Calculated properties

Q: What does HSE06 give for a Cd-for-Al substitution (CdAl) (6-fold site) in Ag2 Al7 Ca1 Sr2 [C2/m] (on 1 of 21 sublattice sites)?
A: The substitution energy is 0.22 eV.

Q: What does r²SCAN+rVV10 give for Bi substituting for Ti in TiSe2O6 [R3] (1 in 4) (remark: doubtful: it includes the strain energy of another functional's geometry)?
A: The substitution energy is 6.64 eV.

Task: estimate the HSE06 result for a Pb-for-Ag substitution (PbAg) (site 2 of 3) in Ag5 Cu3 [P4/mmm] (on 1 of 20 sublattice sites) (remark: doubtful: it includes the strain energy of another functional's geometry).
Answer: substitution energy 0.23 eV

Q: What does AM05 give for a Pb-for-Ag substitution (PbAg) (next to 3 Te) in Ag2 Rb2 Se1 Te1 [P-6m2] (on 1 of 8 sublattice sites) (remark: doubtful: it includes the strain energy of another functional's geometry)?
A: The substitution energy is 1.13 eV.

Q: What does optPBE-vdW give for a Cd-for-In substitution (CdIn) in IGZO (InGaZnO4) [R3m] (on 1 of 4 sublattice sites) (remark: doubtful: it includes the strain energy of another functional's geometry)?
A: The substitution energy is 2.72 eV.

Q: What does SevenNet-0 (machine-learned potential) give for a B-for-C substitution (BC) in C1 Se1 Ti1 Zr1 [P6_3mc] (on 1 of 8 sublattice sites)?
A: The substitution energy is 0.00 eV.

Q: What does LDA give for a Bi-for-Se substitution (BiSe) (next to 6 Pb) in Pb4 S3 Se2 Sn1 [Cm] (on 1 of 6 sublattice sites) (remark: doubtful: it includes the strain energy of another functional's geometry)?
A: The substitution energy is 2.09 eV.

Q: What does PBEsol give for Gd substituting for Y in AlB2-type YB2 [P6/mmm] (1 in 18)?
A: The substitution energy is 0.28 eV.

Q: What does PBEsol give for Nb substituting for Zr in HfZrSbAs [P63mc] (1 in 8)?
A: The substitution energy is 1.47 eV.

Task: estimate the HSE06 result for a S-for-O substitution (SO) (site 1 of 3) in O3 Sr2 Zn1 [Pnma] (on 1 of 24 sublattice sites) (remark: doubtful: it includes the strain energy of another functional's geometry).
Answer: substitution energy 1.65 eV

Q: What does TM give for a Nb-for-Pb substitution (NbPb) in rock-salt lead telluride (on 1 of 16 sublattice sites) (remark: doubtful: it includes the strain energy of another functional's geometry)?
A: The substitution energy is 1.96 eV.

Q: What does r2SCAN give for a Sn-for-vanadium substitution (Sn_{V}) in mcbirneyite (copper(II) orthovanadate) (on 1 of 4 sublattice sites)?
A: The substitution energy is 5.20 eV.